First-principles data

| formula | symmetry | case | method | remark | result |
|---|---|---|---|---|---|
| Al2WN4 | I-42d | - | r²SCAN | - | theoretical band gap 2.60 eV |
| GaSiSe | R-3m | - | r2SCAN+rVV10 | - | energy of formation -0.45 eV per atom |
| NaV2Te4 | C2/m | (311) surface | GGA-PBEsol | - | work function 4.35 eV |
| CsPrGaPS2 | Cmcm | - | r2SCAN+rVV10 | 4f moments left out | net moment 0.00 μB per atom |